Computed values

Formula  Symmetry  Case  Functional  Remark  Result
rutile iridium dioxide  -  cobalt replacing iridium (Co<sub>Ir</sub>), x_Co = 6.25%  PBEsol  -  density of states within about 0.4 eV of the Fermi level 0.481 states/eV per atom
trigonal InAl<sub>5</sub>N<sub>3</sub>P<sub>3</sub>  P3m1  germanium replacing phosphorus (Ge<sub>P</sub>) (next to 3 Al and 1 In), substitution level 1/12  PBEsol  -  density of states within about 0.4 eV of the Fermi level 0.110 states/eV per atom
tetragonal RhPtCu<sub>2</sub>  P4/mmm  gallium replacing platinum (Ga<sub>Pt</sub>), substitution level 1/8  TASK  -  density of states within about 0.4 eV of the Fermi level 1.137 states/eV per atom
CaInO2Cl  C2/m  -  PBEsol  -  formation energy -2.16 eV/atom
tetragonal Na<sub>2</sub>TlNbO<sub>4</sub>  I-42m  -  vdW-DF3-opt1  -  mean electron effective mass 0.65 m_e
tetragonal Ir<sub>2</sub>CoPt  P4mm  palladium replacing cobalt (Pd<sub>Co</sub>), substitution level 1/8  SevenNet-l3i5 (machine-learned potential)  -  substitution energy 0.42 eV
(0 1 0) monoclinic Ca<sub>2</sub>Pt<sub>2</sub>GaSn<sub>3</sub> surface  Cm  t<sub>film</sub> = 6.6 Å  HSE06  -  density of states within about 0.2 eV of the Fermi level 0.395 states/eV per atom
(11-20) hexagonal ordered YTe<sub>0.5</sub>S<sub>0.5</sub> surface  P6<sub>3</sub>/mmc  t<sub>film</sub> = 8.0 Å  LDA  doubtful: it includes the strain energy of another functional's geometry  surface energy 1.20 J/m2